At the optB88-vdW//rev-vdW-DF2 level, NH2 adsorbed on Ru(0001) precovered with 9.8 CH per nm² (1.02 nm² cell) (remark: the same calculation in rev-vdW-DF2 missed its lab check on clean surfaces) shows a reaction energy of formation from gaseous NH3 and gaseous H2 of -0.64 eV and a ΔΔE_ads vs. clean surface (positive = weaker binding) of 0.09 eV.
At the DFT-r2SCAN level, an O vacancy near the interface of amorphous HfO2 on amorphous In3GaZn2O8 (6.6 Å into the amorphous In3GaZn2O8 from interface 2, at a site bonded to 1 Ga + 1 In + 1 Zn, Fermi level at the VBM of amorphous In3GaZn2O8, against O2 molecules) (remark: one site in one model; the defect moves or rebonds away from this site; a nearby site is lower; a lower state of another sort isn't counted; not converged with the cell's size; a lower structure may be missing; not checked against measurements) shows an E_f (q = +2) of 2.07 eV.